When a pair made of nitrogen substituting for oxygen and scandium substituting for hafnium in monoclinic HfO₂ (P2₁/c, no. 14) is calculated with r2SCAN meta-GGA (remark: N_O–Sc_Hf(+3) has rearranged away from the named sites), the transition level ε(+3/+2) measured from the VBM is 0.64 eV.
When a tungsten interstitial in wurtzite-derived Zn₃WN₄ is calculated with r²SCAN with HSE06 band edges, the transition level ε(0/−1) measured from the VBM is 2.80 eV, the transition level ε(0/−1) measured down from the CBM is 1.05 eV, the transition level ε(−1/−2) measured from the VBM is 3.60 eV and the transition level ε(−1/−2) measured down from the CBM is 0.24 eV.
When phosphorus substituting for oxygen in alpha-Al₂O₃ (R3̄c, no. 167) is calculated with r²SCAN with HSE06 band edges (remark: further charges may be stable), the transition level ε(+1/0) measured from the VBM is 3.56 eV, the transition level ε(+1/0) measured down from the CBM is 4.53 eV, the transition level ε(0/−1) measured from the VBM is 4.61 eV and the transition level ε(0/−1) measured down from the CBM is 3.49 eV.
We ran r²SCAN with HSE06 band edges on molybdenum on the neodymium site in beta-RbNdMo₂O₈ (remark: 4f levels left out) and found that its transition level ε(0/−1) measured from the VBM is 4.86 eV and its transition level ε(0/−1) measured down from the CBM is 0.28 eV.